Simulation summary

Sn4SF6 (R3), interstitial H / r2SCAN+rVV10, against HSE06's band edges / deepest defect level measured from the nearest band edge 1.53 eV / position of the defect's donor level below E_CBM 1.53 eV / acceptor energy level EA measured from the top of the valence band 1.70 eV / formation energy of interstitial H⁺ with the Fermi level at the valence band maximum -0.21 eV
CuB2O4 (P21/c) / r2SCAN / magnetic moment per atom 0.0 μB/atom
TeSO6 (C2/m), (001) facet / r2SCAN+D4 / γ_surf 0.1 J/m2
Ti15WO32 (Fmmm), no spin / r2SCANh / formation energy -3.3 eV/atom